According to harmonic transition-state theory on RPBE//rev-vdW-DF2, the reaction NH3* → NH2* + H* on Ru(10-15) precovered with 2.4 Me-amd per nm² (1.69 nm² cell, Me-amd: N,N'-dimethylacetamidinate) (remark: any barrier to entering the layer is left out) has a log10 of the unblocked reaction probability per gas-surface encounter at 300 °C (no blocking by the layer) of -11.7. According to harmonic transition-state theory on rev-vdW-DF2, the reaction Ir(EtCp)(cod)* → Ir(cyclo[C(CHCH3)CHCHCHCH])(cod)* + H* on Ir(111) precovered with 3.7 CO per nm² (1.61 nm² cell, cod: 1,5-cyclooctadiene) (remark: this method missed its lab check on clean surfaces' barriers; any barrier to entering the layer is left out; may be too fast, as any rise to the separated fragments isn't counted) has a log10 of the unblocked reaction probability per gas-surface encounter at 300 °C (no blocking by the layer) of 0.0.